Calculated properties

monoclinic Ba5Bi2O10 [Cc]
functional: r2SCAN shifted to the HSE06 gap
energy at which direct absorption first reaches 1 per micrometre: 2.92 eV
calculated optical absorption onset relative to E_g: 0.13 eV
energy at which direct absorption first reaches 10 per micrometre: 3.41 eV
α_dir(589 nm): 0.00 per μm
photovoltaic efficiency limit of a 0.5 μm film from direct optical transitions: 5.4 %

monoclinic NaBN2H6 [P21/c]
functional: r2SCAN shifted to the HSE06 gap
energy at which direct absorption first reaches 1 per micrometre: 5.88 eV
calculated optical absorption onset relative to E_g: 0.03 eV
energy at which direct absorption first reaches 10 per micrometre: 6.51 eV
α_dir(589 nm): 0.00 per μm
photovoltaic efficiency limit of a 0.5 μm film from direct optical transitions: 0.0 %

hexagonal Y3AgSiS7 [P63]
functional: r2SCAN shifted to the HSE06 gap
energy at which direct absorption first reaches 1 per micrometre: 3.29 eV
calculated optical absorption onset relative to E_g: 0.50 eV
energy at which direct absorption first reaches 10 per micrometre: 3.83 eV
α_dir(589 nm): 0.00 per μm
photovoltaic efficiency limit of a 0.5 μm film from direct optical transitions: 2.4 %

rhombohedral Na2CaPbF6 [R3]
functional: r2SCAN shifted to the HSE06 gap + SOC
energy at which direct absorption first reaches 1 per micrometre: 5.79 eV
calculated optical absorption onset relative to E_g: 0.01 eV
energy at which direct absorption first reaches 10 per micrometre: 5.91 eV
α_dir(589 nm): 0.00 per μm
photovoltaic efficiency limit of a 0.5 μm film from direct optical transitions: 0.0 %

Rb4HfO4 [P-1]
functional: r2SCAN shifted to the HSE06 gap
energy at which direct absorption first reaches 1 per micrometre: 4.76 eV
calculated optical absorption onset relative to E_g: 0.67 eV
energy at which direct absorption first reaches 10 per micrometre: 5.75 eV
α_dir(589 nm): 0.00 per μm
photovoltaic efficiency limit of a 0.5 μm film from direct optical transitions: 0.0 %

trigonal KAgSeCl6 [P312]
functional: r2SCAN+rVV10 shifted to the HSE06 gap
energy at which direct absorption first reaches 1 per micrometre: 3.20 eV
calculated optical absorption onset relative to E_g: 0.02 eV
energy at which direct absorption first reaches 10 per micrometre: 3.40 eV
α_dir(589 nm): 0.00 per μm
photovoltaic efficiency limit of a 0.5 μm film from direct optical transitions: 2.7 %

triclinic C12H9ClFNO3 [P-1]
functional: r2SCAN+rVV10 shifted to the HSE06 gap
energy at which direct absorption first reaches 1 per micrometre: 3.62 eV
calculated optical absorption onset relative to E_g: 0.14 eV
energy at which direct absorption first reaches 10 per micrometre: 3.77 eV
α_dir(589 nm): 0.00 per μm
photovoltaic efficiency limit of a 0.5 μm film from direct optical transitions: 0.8 %

tetragonal Li2SrSiO4 [I-42m]
functional: r2SCAN shifted to the HSE06 gap
energy at which direct absorption first reaches 1 per micrometre: 7.45 eV
calculated optical absorption onset relative to E_g: 0.51 eV
energy at which direct absorption first reaches 10 per micrometre: 8.05 eV
α_dir(589 nm): 0.00 per μm
photovoltaic efficiency limit of a 0.5 μm film from direct optical transitions: 0.0 %

trigonal KCdCrF6 [P-31c]
functional: r2SCAN+U shifted to the HSE06 gap
energy at which direct absorption first reaches 1 per micrometre: 5.82 eV
calculated optical absorption onset relative to E_g: 0.19 eV
energy at which direct absorption first reaches 10 per micrometre: 8.37 eV
α_dir(589 nm): 0.00 per μm
photovoltaic efficiency limit of a 0.5 μm film from direct optical transitions: 0.0 %

monoclinic Sr2LaTaO6 [P21/c]
functional: r2SCAN shifted to the HSE06 gap
energy at which direct absorption first reaches 1 per micrometre: 5.71 eV
calculated optical absorption onset relative to E_g: 0.39 eV
energy at which direct absorption first reaches 10 per micrometre: 5.96 eV
α_dir(589 nm): 0.00 per μm
photovoltaic efficiency limit of a 0.5 μm film from direct optical transitions: 0.0 %

monoclinic PON [Cc]
functional: r2SCAN shifted to the HSE06 gap
energy at which direct absorption first reaches 1 per micrometre: 7.09 eV
calculated optical absorption onset relative to E_g: 0.25 eV
energy at which direct absorption first reaches 10 per micrometre: 7.29 eV
α_dir(589 nm): 0.00 per μm
photovoltaic efficiency limit of a 0.5 μm film from direct optical transitions: 0.0 %

trigonal InSBr [P3m1]
functional: r2SCAN+rVV10 shifted to the HSE06 gap
energy at which direct absorption first reaches 1 per micrometre: 3.39 eV
calculated optical absorption onset relative to E_g: 0.12 eV
energy at which direct absorption first reaches 10 per micrometre: 3.88 eV
α_dir(589 nm): 0.00 per μm
photovoltaic efficiency limit of a 0.5 μm film from direct optical transitions: 1.8 %

rhombohedral AcSc(BO3)2 [R-3]
functional: r2SCAN shifted to the HSE06 gap
energy at which direct absorption first reaches 1 per micrometre: 6.84 eV
calculated optical absorption onset relative to E_g: 0.02 eV
energy at which direct absorption first reaches 10 per micrometre: 7.06 eV
α_dir(589 nm): 0.00 per μm
photovoltaic efficiency limit of a 0.5 μm film from direct optical transitions: 0.0 %

orthorhombic SrThBr6 [Pmma]
functional: r2SCAN+rVV10 shifted to the HSE06 gap
energy at which direct absorption first reaches 1 per micrometre: 4.13 eV
calculated optical absorption onset relative to E_g: 0.33 eV
energy at which direct absorption first reaches 10 per micrometre: 4.31 eV
α_dir(589 nm): 0.00 per μm
photovoltaic efficiency limit of a 0.5 μm film from direct optical transitions: 0.0 %

KAuO2 [Cmcm]
functional: r2SCAN shifted to the HSE06 gap
energy at which direct absorption first reaches 1 per micrometre: 4.32 eV
calculated optical absorption onset relative to E_g: 1.09 eV
energy at which direct absorption first reaches 10 per micrometre: 4.58 eV
α_dir(589 nm): 0.00 per μm
photovoltaic efficiency limit of a 0.5 μm film from direct optical transitions: 0.1 %

monoclinic PuO2(SO4) [P21/c]
functional: r2SCAN shifted to the HSE06 gap
energy at which direct absorption first reaches 1 per micrometre: 3.21 eV
calculated optical absorption onset relative to E_g: 0.02 eV
energy at which direct absorption first reaches 10 per micrometre: 3.47 eV
α_dir(589 nm): 0.00 per μm
photovoltaic efficiency limit of a 0.5 μm film from direct optical transitions: 2.8 %

monoclinic KMgBr2Cl [P21/m]
functional: r2SCAN+rVV10 shifted to the HSE06 gap
energy at which direct absorption first reaches 1 per micrometre: 5.65 eV
calculated optical absorption onset relative to E_g: 0.14 eV
energy at which direct absorption first reaches 10 per micrometre: 6.45 eV
α_dir(589 nm): 0.00 per μm
photovoltaic efficiency limit of a 0.5 μm film from direct optical transitions: 0.0 %

triclinic MgAl2Si6O16 [P1]
functional: r2SCAN shifted to the HSE06 gap
energy at which direct absorption first reaches 1 per micrometre: 7.37 eV
calculated optical absorption onset relative to E_g: 0.76 eV
energy at which direct absorption first reaches 10 per micrometre: 8.81 eV
α_dir(589 nm): 0.00 per μm
photovoltaic efficiency limit of a 0.5 μm film from direct optical transitions: 0.0 %

monoclinic Sr6Y2Al4O15 [C2]
functional: r2SCAN shifted to the HSE06 gap
energy at which direct absorption first reaches 1 per micrometre: 6.06 eV
calculated optical absorption onset relative to E_g: 0.34 eV
energy at which direct absorption first reaches 10 per micrometre: 6.88 eV
α_dir(589 nm): 0.00 per μm
photovoltaic efficiency limit of a 0.5 μm film from direct optical transitions: 0.0 %

monoclinic C8H20N4P2S2 [P21/c]
functional: r2SCAN+rVV10 shifted to the HSE06 gap
energy at which direct absorption first reaches 1 per micrometre: 3.89 eV
calculated optical absorption onset relative to E_g: 0.05 eV
energy at which direct absorption first reaches 10 per micrometre: 3.90 eV
α_dir(589 nm): 0.00 per μm
photovoltaic efficiency limit of a 0.5 μm film from direct optical transitions: 0.1 %

triclinic C20H32O2Si4 [P-1]
functional: r2SCAN+rVV10 shifted to the HSE06 gap
energy at which direct absorption first reaches 1 per micrometre: 5.01 eV
calculated optical absorption onset relative to E_g: 0.13 eV
energy at which direct absorption first reaches 10 per micrometre: 5.36 eV
α_dir(589 nm): 0.00 per μm
photovoltaic efficiency limit of a 0.5 μm film from direct optical transitions: 0.0 %

monoclinic Li4HfTiO6 [C2]
functional: r2SCAN shifted to the HSE06 gap
energy at which direct absorption first reaches 1 per micrometre: 5.31 eV
calculated optical absorption onset relative to E_g: 0.24 eV
energy at which direct absorption first reaches 10 per micrometre: 5.45 eV
α_dir(589 nm): 0.00 per μm
photovoltaic efficiency limit of a 0.5 μm film from direct optical transitions: 0.0 %

orthorhombic CaSeO4 [Cmce]
functional: r2SCAN shifted to the HSE06 gap
energy at which direct absorption first reaches 1 per micrometre: 6.59 eV
calculated optical absorption onset relative to E_g: 0.71 eV
energy at which direct absorption first reaches 10 per micrometre: 7.02 eV
α_dir(589 nm): 0.00 per μm
photovoltaic efficiency limit of a 0.5 μm film from direct optical transitions: 0.0 %

monoclinic Cs3Rb4AgF8 [C2/m]
functional: r2SCAN shifted to the HSE06 gap
energy at which direct absorption first reaches 1 per micrometre: 6.67 eV
calculated optical absorption onset relative to E_g: 1.72 eV
energy at which direct absorption first reaches 10 per micrometre: 7.25 eV
α_dir(589 nm): 0.00 per μm
photovoltaic efficiency limit of a 0.5 μm film from direct optical transitions: 0.0 %